Relaxed structures from a DFT study of Li on Ga's site at the perfect basal screw dislocation in GaN (P63mc)

They can include metastable forms and reference structures, such as a clean host or a free molecule. Learned potentials proposed many of the starting structures, and made any amorphous part.

The defect in the dipole's cell (Ga287LiN288, net moment 2 μB), relaxed in r2SCAN:
576
Lattice="16.6421 -15.5336 1.5917 16.5744 15.5336 -1.592 0 0 12.7345" pbc="T T T"
N 23.266 7.428 -0.697
Ga 10.364 8.082 -0.627
N 12.205 7.451 -0.475
Ga 21.434 8.083 -0.519
N 21.436 10.039 -0.499
Ga 12.207 10.671 -0.491
N 21.424 4.862 -0.396
Ga 12.22 5.5 -0.415
N 17.736 7.459 -0.407
Ga 15.897 8.092 -0.399
N 15.898 10.042 -0.405
Ga 17.738 10.679 -0.4
N 15.903 4.865 -0.309
Ga 17.74 5.508 -0.317
N 17.732 12.631 -0.329
Ga 15.894 13.266 -0.306
N 12.205 2.263 -0.179
Ga 21.372 2.904 -0.174
N 17.722 2.274 -0.121
Ga 15.892 2.915 -0.137
N 15.926 -0.318 0.144
Ga 17.757 0.327 0.127
N 21.41 -0.36 0.241
Ga 12.24 0.317 0.184
N 3.86 2.273 0.203
Ga 29.728 2.917 0.169
N 17.768 -2.905 0.331
Ga 15.93 -2.267 0.304
N 25.974 2.256 0.306
N 12.245 -2.919 0.39
Ga 21.446 -2.289 0.438
N 10.429 -0.325 0.378
Ga 23.21 0.328 0.365
Ga 10.412 -2.27 0.53
N 10.404 -5.503 0.646
N 23.293 -2.9 0.647
Ga 7.611 2.902 0.56
N 7.613 4.852 0.61
Ga 26.037 5.488 0.611
Ga 23.306 -4.853 0.664
N 27.01 -5.498 0.938
Ga 6.701 -4.854 0.931
Ga 24.197 8.075 0.871
N 6.69 -2.897 0.96
Ga 24.171 2.89 1.049
N 24.215 4.841 0.974
Ga 9.444 5.489 0.966
N 9.43 7.442 0.951
Ga 27.015 -2.265 1.057
N 20.498 7.458 1.09
Ga 13.134 8.087 1.124
N 13.136 10.036 1.106
Ga 20.505 10.675 1.109
N 28.849 -2.914 1.195
Ga 4.855 -2.273 1.17
N 27.025 -0.319 1.203
N 9.394 2.248 1.245
N 13.146 4.86 1.201
Ga 20.501 5.507 1.192
N 14.974 7.454 1.194
Ga 18.661 8.093 1.178
N 18.663 10.044 1.183
Ga 14.974 10.675 1.188
Ga 6.645 0.348 1.312
N 18.659 4.872 1.283
Ga 14.982 5.503 1.27
N 14.973 12.625 1.27
Ga 18.659 13.266 1.27
N 4.838 -0.321 1.384
N 32.533 -0.317 1.441
Ga 28.839 0.32 1.396
N 20.422 2.263 1.449
Ga 13.135 2.912 1.404
Ga 1.147 0.327 1.47
N 14.968 2.271 1.472
Ga 18.622 2.921 1.464
N 14.988 -13.262 1.703
Ga 18.68 -12.613 1.743
Ga 14.999 0.322 1.719
N 28.8 2.265 1.749
N 13.174 -0.323 1.791
N 18.667 -0.324 1.752
Ga 20.489 0.329 1.776
Ga 4.796 2.925 1.834
N 18.698 -10.662 1.905
Ga 15.012 -10.03 1.907
N 15.008 -2.909 1.911
Ga 18.685 -2.27 1.921
Ga 26.969 2.912 1.91
N 13.175 -10.673 1.966
Ga 20.534 -10.022 1.996
N 15.007 -8.081 1.986
Ga 18.693 -7.441 2.007
N 18.693 -5.492 2.003
Ga 15.008 -4.858 1.992
N 20.521 -2.914 2.032
Ga 13.17 -2.272 1.955
Ga 9.446 0.318 1.96
N 6.59 2.24 2.022
N 20.533 -8.074 2.096
Ga 13.166 -7.446 2.05
N 13.171 -5.498 2.07
Ga 20.534 -4.862 2.081
N 24.284 -0.326 2.061
N 9.463 -8.093 2.222
N 9.463 -2.908 2.163
N 26.993 4.852 2.159
Ga 6.663 5.488 2.192
Ga 24.235 -7.451 2.304
N 24.24 -5.496 2.276
Ga 9.47 -4.86 2.251
Ga 24.242 -2.264 2.25
N 7.633 -5.5 2.501
Ga 26.078 -4.86 2.518
Ga 7.64 -2.259 2.541
N 23.267 7.439 2.49
N 26.07 -2.91 2.607
N 10.389 4.85 2.599
Ga 23.268 5.483 2.575
Ga 10.365 8.08 2.557
N 12.206 7.45 2.709
Ga 21.431 8.088 2.665
N 21.435 10.042 2.685
Ga 12.209 10.667 2.692
N 3.921 -2.904 2.76
Ga 29.777 -2.272 2.812
N 7.687 -0.314 2.753
Ga 26.044 0.319 2.808
N 23.184 2.234 2.828
Ga 10.379 2.906 2.836
N 21.428 4.87 2.785
Ga 12.22 5.499 2.77
N 17.736 7.459 2.778
Ga 15.897 8.091 2.785
N 15.899 10.041 2.778
Ga 17.739 10.679 2.783
N 15.902 4.866 2.877
Ga 17.739 5.509 2.868
N 17.735 12.63 2.855
Ga 15.897 13.264 2.877
N 2.077 -0.317 3.036
N 29.782 -0.322 2.969
Ga 3.902 0.338 3.024
N 12.206 2.263 3.007
Ga 21.392 2.917 2.973
Ga 31.608 0.322 3.051
N 17.709 2.274 3.08
Ga 15.884 2.916 3.054
N 17.753 -13.26 3.309
Ga 15.922 -12.618 3.311
N 15.92 -0.319 3.332
Ga 17.748 0.327 3.317
Ga 29.743 2.915 3.347
N 21.437 -0.327 3.416
Ga 12.241 0.317 3.369
N 3.861 2.273 3.384
N 15.937 -10.669 3.484
Ga 17.773 -10.025 3.502
N 17.764 -2.905 3.521
Ga 15.926 -2.268 3.489
Ga 23.244 0.35 3.499
N 26.001 2.25 3.507
N 21.464 -10.658 3.589
Ga 12.249 -10.031 3.583
N 12.239 -8.082 3.649
N 17.77 -8.076 3.592
Ga 15.93 -7.442 3.578
N 15.932 -5.493 3.586
Ga 17.77 -4.854 3.586
N 12.246 -2.917 3.574
Ga 21.457 -2.274 3.618
N 10.429 -0.324 3.562
Ga 21.464 -7.444 3.704
N 21.468 -5.493 3.689
Ga 12.243 -4.864 3.667
Ga 10.412 -2.269 3.713
Ga 7.61 2.903 3.744
Ga 10.397 -7.45 3.798
N 10.404 -5.498 3.829
Ga 23.306 -4.852 3.847
N 23.295 -2.899 3.831
N 7.613 4.853 3.795
Ga 26.052 5.496 3.794
N 23.302 -8.092 3.875
N 27.012 -5.502 4.122
Ga 6.7 -4.851 4.114
N 6.69 -2.895 4.143
Ga 9.444 5.489 4.15
N 9.43 7.443 4.136
Ga 24.202 8.086 4.056
Ga 27.019 -2.272 4.235
Ga 24.225 2.913 4.242
N 24.226 4.859 4.162
N 20.5 7.461 4.274
Ga 13.134 8.085 4.308
N 13.137 10.035 4.29
Ga 20.505 10.678 4.293
N 28.853 -2.919 4.378
Ga 4.854 -2.273 4.353
N 27.038 -0.326 4.38
N 9.393 2.248 4.429
N 13.147 4.86 4.387
Ga 20.503 5.511 4.377
N 14.974 7.454 4.378
Ga 18.661 8.094 4.362
N 18.663 10.045 4.367
Ga 14.976 10.674 4.372
Ga 6.645 0.349 4.496
N 18.665 4.872 4.466
Ga 14.983 5.503 4.455
N 14.976 12.623 4.454
Ga 18.658 13.266 4.455
N 4.837 -0.321 4.568
N 32.538 -0.319 4.624
Ga 28.851 0.316 4.575
N 20.468 2.274 4.615
Ga 13.135 2.913 4.591
Ga 18.646 2.921 4.641
Ga 1.151 0.327 4.653
N 14.967 2.272 4.663
N 15.002 -13.263 4.888
Ga 18.681 -12.612 4.923
N 18.682 -0.316 4.932
Ga 14.999 0.323 4.907
N 28.824 2.262 4.93
N 13.174 -0.322 4.977
Ga 20.506 0.339 4.958
Ga 4.794 2.925 5.018
N 13.182 -10.673 5.148
N 18.698 -10.661 5.087
Ga 15.016 -10.029 5.09
N 15.008 -2.907 5.098
Ga 13.17 -2.271 5.14
Ga 18.69 -2.265 5.103
Ga 9.445 0.318 5.144
Ga 27.002 2.916 5.083
Ga 20.535 -10.021 5.179
N 15.009 -8.079 5.17
Ga 13.169 -7.444 5.233
Ga 18.694 -7.437 5.19
N 18.697 -5.487 5.187
Ga 15.009 -4.856 5.177
N 20.528 -2.902 5.213
N 24.292 -0.31 5.233
N 6.589 2.241 5.205
N 20.534 -8.072 5.281
N 13.172 -5.496 5.254
Ga 20.537 -4.853 5.264
N 9.463 -2.905 5.346
N 27.006 4.856 5.339
N 9.466 -8.086 5.405
Ga 9.472 -4.856 5.434
Ga 24.246 -2.255 5.426
Ga 6.663 5.489 5.376
Ga 24.234 -7.45 5.488
N 24.24 -5.494 5.461
N 7.635 -5.492 5.684
Ga 26.078 -4.861 5.699
Ga 7.64 -2.257 5.725
N 23.269 7.452 5.67
Ga 10.364 8.084 5.742
N 26.07 -2.912 5.784
N 10.388 4.851 5.782
Ga 23.275 5.5 5.761
Ga 21.431 8.093 5.849
N 3.921 -2.902 5.944
N 7.686 -0.313 5.937
N 12.205 7.452 5.893
N 21.435 10.046 5.869
Ga 12.21 10.666 5.876
Ga 29.781 -2.276 5.994
Ga 26.058 0.325 5.968
N 23.212 2.25 5.988
Ga 10.377 2.907 6.02
N 21.436 4.881 5.968
Ga 12.219 5.501 5.953
N 17.737 7.458 5.961
Ga 15.898 8.091 5.969
N 15.899 10.041 5.963
Ga 17.738 10.68 5.967
N 17.733 12.631 6.039
N 29.791 -0.327 6.149
N 15.908 4.865 6.061
Ga 17.744 5.508 6.052
Ga 15.895 13.265 6.062
N 2.076 -0.316 6.222
Ga 3.901 0.338 6.209
Ga 31.616 0.32 6.232
N 12.203 2.264 6.191
Ga 15.9 2.915 6.238
Ga 21.416 2.933 6.154
N 17.736 2.277 6.262
N 17.763 -13.26 6.492
Ga 15.935 -12.617 6.491
N 15.932 -0.315 6.516
Ga 17.763 0.33 6.502
Ga 29.775 2.917 6.517
N 21.451 -0.314 6.597
Ga 12.24 0.318 6.553
N 3.86 2.274 6.569
N 15.941 -10.668 6.667
Ga 17.776 -10.023 6.685
N 17.771 -2.899 6.705
Ga 15.931 -2.265 6.673
N 10.429 -0.323 6.746
Ga 23.255 0.362 6.674
N 26.025 2.255 6.673
N 21.463 -10.658 6.772
Ga 12.259 -10.028 6.766
N 12.243 -8.079 6.832
N 17.772 -8.074 6.775
Ga 15.933 -7.439 6.762
N 15.935 -5.49 6.77
Ga 17.774 -4.85 6.771
N 12.246 -2.916 6.758
Ga 21.462 -2.263 6.801
Ga 21.465 -7.439 6.888
N 21.47 -5.484 6.873
Ga 12.245 -4.863 6.852
Ga 10.412 -2.268 6.898
Ga 7.609 2.903 6.928
Ga 10.402 -7.446 6.983
N 10.405 -5.495 7.013
Ga 23.309 -4.844 7.03
N 23.301 -2.885 7.012
N 7.613 4.853 6.978
Ga 26.061 5.5 6.975
N 23.301 -8.089 7.058
Ga 24.203 8.091 7.241
N 27.01 -5.496 7.308
Ga 6.701 -4.848 7.299
N 6.69 -2.892 7.327
N 24.235 4.877 7.333
Ga 9.443 5.49 7.333
N 9.429 7.444 7.319
Ga 27.021 -2.282 7.407
Ga 24.266 2.942 7.413
Ga 4.854 -2.271 7.537
N 27.046 -0.338 7.54
N 20.499 7.463 7.456
Ga 13.134 8.087 7.493
Ga 18.661 8.095 7.545
N 13.135 10.037 7.476
Ga 20.504 10.68 7.477
N 28.854 -2.92 7.561
N 9.391 2.249 7.613
N 13.147 4.861 7.569
N 18.671 4.872 7.65
Ga 14.983 5.503 7.637
Ga 20.507 5.515 7.562
N 14.973 7.454 7.561
N 18.663 10.046 7.551
Ga 14.975 10.675 7.556
N 14.971 12.625 7.639
Ga 18.658 13.267 7.639
Ga 6.644 0.349 7.68
N 4.837 -0.32 7.752
N 32.534 -0.319 7.812
Ga 1.148 0.327 7.84
Ga 28.863 0.308 7.752
N 14.97 2.272 7.84
N 20.51 2.284 7.805
Ga 13.137 2.913 7.772
Ga 18.669 2.923 7.83
N 15.023 -13.266 8.067
Ga 18.681 -12.612 8.109
N 18.704 -0.308 8.119
Ga 15.002 0.324 8.088
N 28.874 2.252 8.094
N 13.176 -0.321 8.159
Ga 20.534 0.347 8.153
Ga 4.794 2.925 8.202
Ga 27.074 2.904 8.215
N 13.188 -10.672 8.331
N 18.698 -10.662 8.271
Ga 15.021 -10.027 8.274
N 15.009 -2.907 8.279
Ga 13.171 -2.27 8.323
Ga 18.697 -2.259 8.288
Ga 9.445 0.319 8.329
Ga 20.535 -10.021 8.362
N 15.011 -8.078 8.353
Ga 13.171 -7.444 8.418
Ga 18.696 -7.435 8.374
N 13.173 -5.497 8.438
N 18.701 -5.484 8.37
Ga 15.01 -4.856 8.36
Ga 20.541 -4.844 8.45
N 20.538 -2.887 8.4
N 24.271 -0.279 8.437
N 6.589 2.241 8.389
N 20.534 -8.072 8.463
N 9.464 -2.904 8.53
N 27.007 4.837 8.518
N 9.469 -8.084 8.588
N 24.24 -5.49 8.643
Ga 9.473 -4.855 8.619
Ga 24.231 -2.244 8.617
Ga 6.663 5.489 8.559
Ga 24.234 -7.447 8.671
N 23.264 7.458 8.845
N 7.636 -5.488 8.867
Ga 26.075 -4.852 8.884
Ga 7.64 -2.258 8.909
Ga 10.363 8.085 8.924
N 26.064 -2.892 8.968
N 10.388 4.852 8.965
Ga 23.285 5.496 8.954
Ga 21.431 8.094 9.032
N 3.921 -2.901 9.128
N 7.686 -0.313 9.121
Ga 26.059 0.271 9.112
N 23.303 2.287 9.136
Ga 12.219 5.501 9.136
N 12.204 7.453 9.077
N 17.736 7.459 9.144
N 15.898 10.043 9.147
N 21.433 10.047 9.052
Ga 12.206 10.671 9.06
Ga 29.776 -2.274 9.181
Ga 10.378 2.908 9.202
N 15.906 4.866 9.242
N 21.436 4.885 9.152
Ga 17.743 5.509 9.234
Ga 15.897 8.092 9.153
Ga 17.738 10.68 9.151
N 17.732 12.631 9.223
Ga 15.894 13.266 9.246
N 29.777 -0.324 9.342
N 2.076 -0.316 9.407
Ga 3.901 0.338 9.393
Ga 31.606 0.32 9.421
N 12.204 2.264 9.372
N 17.729 2.277 9.432
Ga 15.897 2.917 9.415
Ga 21.454 2.95 9.359
N 17.76 -13.26 9.68
Ga 15.93 -12.619 9.683
N 15.932 -0.316 9.696
Ga 12.24 0.318 9.735
Ga 17.763 0.331 9.681
Ga 29.75 2.913 9.722
N 21.497 -0.282 9.793
N 26.178 2.153 9.781
N 3.86 2.274 9.754
N 15.94 -10.669 9.854
Ga 17.775 -10.025 9.869
Ga 15.933 -7.44 9.946
N 12.246 -2.917 9.941
N 17.77 -2.9 9.884
Ga 15.931 -2.265 9.855
N 10.429 -0.324 9.929
N 21.463 -10.657 9.956
Ga 12.259 -10.031 9.95
N 12.243 -8.083 10.015
N 17.772 -8.075 9.957
N 15.935 -5.491 9.953
Ga 12.244 -4.864 10.035
Ga 17.773 -4.85 9.953
Ga 21.473 -2.248 9.991
Ga 23.323 0.4 9.97
Ga 21.465 -7.442 10.07
N 21.471 -5.49 10.053
Ga 10.412 -2.269 10.082
Ga 7.61 2.903 10.111
Ga 26.02 5.469 10.15
N 23.302 -8.09 10.241
Ga 10.401 -7.449 10.169
N 10.406 -5.497 10.197
Ga 23.307 -4.847 10.215
N 23.302 -2.89 10.198
N 7.613 4.853 10.161
Ga 24.201 8.071 10.424
N 27.008 -5.493 10.488
Ga 6.701 -4.852 10.485
N 6.69 -2.895 10.511
N 24.216 4.872 10.49
Ga 9.443 5.49 10.516
N 9.43 7.444 10.502
Ga 27.01 -2.267 10.604
N 20.499 7.459 10.639
N 28.844 -2.911 10.746
Ga 4.854 -2.273 10.721
Ga 20.503 5.509 10.75
N 14.973 7.455 10.744
Ga 13.133 8.088 10.675
Ga 18.662 8.094 10.729
N 13.134 10.039 10.657
N 18.663 10.045 10.734
Ga 14.973 10.676 10.739
Ga 20.504 10.677 10.661
N 27.017 -0.307 10.751
N 9.392 2.248 10.796
N 13.147 4.861 10.752
N 18.663 4.873 10.832
Ga 14.982 5.504 10.82
N 14.969 12.627 10.822
Ga 18.658 13.266 10.822
N 4.837 -0.321 10.936
Ga 6.645 0.348 10.864
Ga 28.836 0.32 10.944
Li 24.187 2.876 10.918
N 32.532 -0.318 10.996
Ga 1.146 0.327 11.023
N 14.969 2.271 11.02
N 20.477 2.279 10.963
Ga 13.136 2.913 10.954
Ga 18.654 2.923 11.001
N 15.005 -13.265 11.262
Ga 18.68 -12.613 11.295
N 13.176 -0.322 11.342
N 18.691 -0.314 11.295
Ga 15.001 0.323 11.269
Ga 20.52 0.342 11.33
N 28.781 2.268 11.29
Ga 4.795 2.925 11.386
N 13.183 -10.676 11.519
N 18.698 -10.662 11.456
Ga 15.017 -10.03 11.459
Ga 20.534 -10.022 11.546
N 15.009 -8.08 11.536
Ga 15.009 -4.857 11.543
N 15.009 -2.908 11.461
Ga 13.17 -2.271 11.507
Ga 18.694 -2.264 11.468
Ga 9.445 0.318 11.512
Ga 26.948 2.938 11.479
N 20.534 -8.074 11.646
Ga 13.169 -7.446 11.602
Ga 18.694 -7.439 11.558
N 13.172 -5.498 11.621
N 18.697 -5.49 11.552
Ga 20.537 -4.856 11.626
N 20.53 -2.907 11.567
N 24.281 -0.312 11.635
N 6.589 2.241 11.573
N 9.463 -2.908 11.714
N 26.989 4.859 11.708
Ga 6.663 5.488 11.743
N 9.469 -8.095 11.767
N 24.241 -5.493 11.826
Ga 9.47 -4.86 11.803
Ga 24.241 -2.257 11.806
Ga 24.235 -7.449 11.855
N 7.634 -5.5 12.053
Ga 26.078 -4.856 12.07
Ga 7.64 -2.259 12.093
N 10.389 4.851 12.148
Ga 23.274 5.449 12.097
N 26.069 -2.902 12.158
N 3.921 -2.903 12.313
N 7.686 -0.314 12.305
Ga 29.773 -2.268 12.364
Ga 26.03 0.332 12.368
Ga 10.379 2.907 12.386
N 29.773 -0.317 12.521
N 23.08 2.141 12.481
N 2.076 -0.316 12.589
Ga 3.901 0.337 12.576
Ga 31.601 0.322 12.602
N 17.756 -13.26 12.864
Ga 15.926 -12.618 12.868
N 15.938 -10.669 13.038
N 21.463 -10.658 13.14
Ga 12.248 -10.031 13.131
Ga 17.774 -10.026 13.053
N 17.77 -8.077 13.141
Ga 15.931 -7.442 13.13
N 15.933 -5.493 13.136
Ga 17.772 -4.855 13.135
N 12.24 -8.083 13.199
N 21.466 -5.491 13.237
Ga 12.242 -4.866 13.219
Ga 10.395 -7.456 13.347
Ga 21.464 -7.444 13.254
N 23.301 -8.091 13.425
